Simulation summary

Task: estimate the r2SCAN+rVV10 result for C$_{11}$H$_{12}$N$_{2}$O (P2$_{1}$).
Answer: hole mass (along b) 9.1 m_e, hole mass (at 5° from c) 14 m_e and hole mass (at 5° from the normal to the bc plane) 48 m_e

Q: What does r²SCAN give for GdTiO$_{3}$Cl (C2/m)?
A: The hole mass (at 15° from [10−1]) is 3.6 m_e, the hole mass (along b) is 5.7 m_e and the hole mass (at 13° from [101]) is 5.7 m_e.

Q: What does r2SCAN+U give for Fr$_{3}$V$_{3}$O$_{8}$ (P$\bar{3}$m1)?
A: The hole mass (in the ab plane) is 3.5 m_e.

Task: estimate the r²SCAN result for Ba$_{3}$In$_{2}$O$_{6}$ (I4/mmm).
Answer: hole mass (in the ab plane) 0.67 m_e

Q: What does r2SCAN+rVV10 give for Ta$_{3}$SBr$_{7}$ (Cm)?
A: The hole mass (at 19° from c) is 5.9 m_e, the hole mass (along b) is 7.4 m_e and the hole mass (at 19° from the normal to the bc plane) is 9.8 m_e.

Q: What does r²SCAN give for KBe$_{2}$P$_{3}$O$_{10}$ (C2/c)?
A: The hole mass (at 6° from c) is 16 m_e and the hole mass (along b) is 20 m_e.

Q: What does r2SCAN+rVV10 give for C$_{7}$H$_{6}$BNO$_{3}$ (P2$_{1}$/c)?
A: The hole mass (at 15° from [10−1]) is 19 m_e and the hole mass (along b) is 22 m_e.

Q: What does r2SCAN+rVV10 give for InNpI$_{6}$ (C2)?
A: The hole mass (at 9° from the normal to the ab plane) is 12 m_e, the hole mass (along b) is 16 m_e and the hole mass (at 9° from a) is 32 m_e.

Q: What does r2SCAN+rVV10 give for C$_{32}$H$_{24}$N$_{6}$O$_{2}$ (P$\bar{1}$)?
A: The hole mass (at 8° from [111]) is 2.9 m_e, the hole mass (at 17° from a) is 6.0 m_e and the hole mass (at 7° from [01−1]) is 34 m_e.

Task: estimate the r2SCAN+U result for MgMnGaO$_{4}$ (P4$_{1}$22).
Answer: hole mass (along c) 32 m_e

Q: What does r2SCAN+rVV10 give for LiAgNpBr$_{6}$ (P$\bar{3}$1c)?
A: The hole mass (in the ab plane) is 7.0 m_e and the hole mass (along c) is 4.8 m_e.

Q: What does r2SCAN+U give for Y2MnPdO6 (P21/c)?
A: The hole mass (along c) is 0.63 m_e, the hole mass (along b) is 1.1 m_e and the hole mass (normal to the bc plane) is 1.5 m_e.

Task: estimate the r2SCAN+rVV10 result for C$_{16}$H$_{15}$N$_{3}$O$_{5}$ (P$\bar{1}$).
Answer: hole mass (at 6° from [1−10]) 4.5 m_e and hole mass (at 6° from [110]) 17 m_e

Task: estimate the r2SCAN+U result for Ba$_{2}$Mn$_{2}$AlF$_{11}$ (P3$_{2}$).
Answer: hole mass (along c) 20 m_e

Task: estimate the r2SCAN+rVV10 result for C$_{5}$H$_{4}$CdN$_{10}$ (P$\bar{1}$).
Answer: hole mass (along a) 1.0 m_e

Q: What does r2SCAN+rVV10 give for Rb$_{6}$I$_{5}$Br (C2/m)?
A: The hole mass (along b) is 3.0 m_e, the hole mass (at 4° from a) is 3.0 m_e and the hole mass (at 4° from the normal to the ab plane) is 3.2 m_e.

Task: estimate the r2SCAN+rVV10 result for Cs2RbHg2Br7 (I4/mmm).
Answer: hole mass (in the ab plane) 0.64 m_e

Q: What does r²SCAN give for Ra3Si6O12N2 (P-3)?
A: The hole mass (in the ab plane) is 3.6 m_e and the hole mass (along c) is 1.9 m_e.

Task: estimate the r2SCAN+U+rVV10 result for CrH$_{2}$Cl$_{6}$ (C2/c).
Answer: hole mass (at 2° from c) 2.5 m_e, hole mass (along b) 11 m_e and hole mass (at 2° from the normal to the bc plane) 34 m_e

Task: estimate the r²SCAN result for Li2CeF6 (#162).
Answer: hole mass (in the ab plane) 3.9 m_e and hole mass (along c) 4.7 m_e

Task: estimate the r2SCAN+rVV10 result for Cs$_{2}$AuHCl$_{6}$ (I4/mmm).
Answer: hole mass (in the ab plane) 4.5 m_e and hole mass (along c) 0.71 m_e

Q: What does r²SCAN give for Mg5ZnO6 (C2/m)?
A: The hole mass (at 32° from the normal to the ab plane) is 0.77 m_e, the hole mass (along b) is 1.7 m_e and the hole mass (at 32° from a) is 7.9 m_e.

Q: What does r2SCAN+rVV10 give for CsRb$_{2}$Cl$_{3}$ (Immm)?
A: The hole mass (along b) is 0.81 m_e, the hole mass (along a) is 17 m_e and the hole mass (along c) is 20 m_e.

Q: What does r2SCAN+rVV10 give for Li2Ba2AsP (P-6m2)?
A: The hole mass (in the ab plane) is 0.58 m_e and the hole mass (along c) is 0.60 m_e.